Calculated properties

Calculations on CTe2 (space group Cmce) (at 1.5 GPa) with HSE06+D3(BJ) yield a lowest optical phonon at the zone centre (negative if imaginary) of 46.15 cm⁻¹.
With GFN1-xTB (tight binding), we obtain for MoCu8 (space group I4/mmm) a lowest optical phonon at the zone centre (negative if imaginary) of -37.99 cm⁻¹.
Calculations on Mn1 Pt6 Ta1 (space group P4/mmm, No. 123) with rVV10 yield a lowest optical phonon at the zone centre (negative if imaginary) of 76.86 cm⁻¹.
Calculations on Ag1 Cu2 (space group Cmcm, No. 63) with GGA-PBEsol yield a lowest optical phonon at the zone centre (negative if imaginary) of 74.18 cm⁻¹.
Calculations on NbWCo8 (space group P4/m) with MACE-MPA-0 (machine-learned potential) yield a lowest optical phonon at the zone centre (negative if imaginary) of 111.1 cm⁻¹.
Calculations on K2LaNb5O15 (space group P4/mbm) with r2SCAN meta-GGA yield a lowest optical phonon at the zone centre (negative if imaginary) of -209.4 cm⁻¹, a mean electronic relative permittivity of 5.405, a long-wavelength refractive index (mean over directions) of 2.325 and a birefringence (extraordinary less ordinary index) of 0.054.
With SevenNet-0 (machine-learned potential), we obtain for Ir2 Nb1 (space group Cmcm, No. 63) (remark: doubtful: it relaxed to a cell whose proportions differ from the given one's by over 8%) a lowest optical phonon at the zone centre (negative if imaginary) of 61.81 cm⁻¹.
Calculations on Mo2 N3 Ti2 (space group I4/mmm, No. 139) with PET-OMat-S (machine-learned potential) yield a lowest optical phonon at the zone centre (negative if imaginary) of 96.05 cm⁻¹.
With EAM (force field), we obtain for Co3 Ni2 Pd1 (space group P3m1, No. 156) a lowest optical phonon at the zone centre (negative if imaginary) of 59.14 cm⁻¹.
With GAM, we obtain for Ag1 K5 O2 Pd1 (space group P4/mmm, No. 123) a lowest optical phonon at the zone centre (negative if imaginary) of 45.05 cm⁻¹.
With GGA-PBEsol, we obtain for Ag1 Sc1 Se4 Zn2 (space group Pm, No. 6) a lowest optical phonon at the zone centre (negative if imaginary) of 15.70 cm⁻¹.
Calculations on C14H10 (space group P21) (at 3 GPa) with rVV10 (remark: doubtful: the cell isn't fully relaxed) yield a lowest optical phonon at the zone centre (negative if imaginary) of 48.17 cm⁻¹.
With GGA-PBEsol, we obtain for Al2 In1 Ni4 Y1 (space group R-3m, No. 166) a lowest optical phonon at the zone centre (negative if imaginary) of 80.17 cm⁻¹.
With r2SCAN meta-GGA, we obtain for K2Ta2Se3S (space group P3m1) a lowest optical phonon at the zone centre (negative if imaginary) of 36.23 cm⁻¹.
Calculations on C<sub>7</sub>H<sub>9</sub>N (space group C2/c, No. 15) (at 6 GPa) with r2SCAN+D3(BJ) (remark: doubtful: the cell isn't fully relaxed) yield a lowest optical phonon at the zone centre (negative if imaginary) of 35.48 cm⁻¹.
With MACE-MPA-0 (machine-learned potential), we obtain for Ga5Al2P3Sb4 (space group R3m) a lowest optical phonon at the zone centre (negative if imaginary) of 28.77 cm⁻¹.